Task: estimate the DFT-LDA result for BaRh₂Ga (space group R-3m, #166).
Answer: density of states N(E) averaged over approximately E_F ± 0.2 eV 0.712 states/eV per atom and avg. Fermi velocity v_F 3.626 10⁵ m/s